Q: What does r2SCANh give for BiSbB6O12 [P2, #3]?
A: The formation energy is -2.3 eV/atom.